First-principles data

Q: What does r2SCAN+D3(BJ) give for ordered BiSI₀.₂₅Cl₀.₇₅ in No. 156?
A: The volume is 29.8 Å³/atom.

Q: What does HSE06+D3(BJ) give for SnZrTe₄ in No. 156?
A: The elastic constant C33 is 49.86 GPa, the elastic constant C44 is 12.03 GPa and the Poisson's ratio (Hill average) is 0.272.

Task: estimate the HSE06 result for Na₅H₄Cl in No. 71.
Answer: lowest optical phonon at the zone centre (negative if imaginary) -26.76 cm⁻¹

Task: estimate the r2SCAN result for CoNi5 in P4/mmm (+0.8% uniaxial strain along [110]).
Answer: net magnetic moment 0.93 μB/atom